DFT results

[ωB97X-D3(BJ)] product adduct in the gas-phase ligand-exchange reaction of NbI5 with Al(CH3)3 to give Nb(CH3)I4 and Al(CH3)2I, singlet state: interatomic distance R(Nb-I) for the bond cleaved during the reaction = 2.90 Å, Mayer bond order for the niobium–iodine bond that undergoes cleavage in the reaction = 0.73, interatomic distance R(Al-C) for the bond cleaved during the reaction = 3.90 Å, Mayer bond order for the aluminum–carbon bond that undergoes cleavage in the reaction = 0.00, r(Nb–C) for the bond made in the reaction = 2.16 Å, niobium-carbon bond order from Mayer analysis for the bond that the reaction forms = 1.13
[ωB97X-D3(BJ)] post-reactive complex for NbI5 + Si2H6 → Nb(SiH3)I4 + SiH3I (silylation, gas phase), singlet state: interatomic distance R(Nb-I) for the bond cleaved during the reaction = 4.04 Å, Mayer bond order for the niobium–iodine bond that undergoes cleavage in the reaction = 0.06, bond length d_Si–Si of the cleaving bond = 4.33 Å, Mayer BO for the Si-Si bond that undergoes cleavage = 0.00, r(Nb–Si) for the bond made in the reaction = 2.45 Å, niobium-silicon bond order from Mayer analysis for the bond that the reaction forms = 1.03